| crystal | symmetry | case | functional | remark | net spin moment of the cell [μB] | largest spin moment on one atom [μB] |
|---|---|---|---|---|---|---|
| W4STe7 | P3m1 | As substituting for Te (site 1 of 7), 1 in 28 | r2SCAN | doubtful | 0.337 | 0.057 |